r2SCAN+rVV10 gives a (0001)-oriented rhombohedral SnZnSbAs surface (space group No. 160) (top layer Zn, then As and, on the other side, top layer Sb, then Sn) a mean surface energy of 0.36 J/m² and a mean tensile surface stress averaged over directions of 0.5 N/m.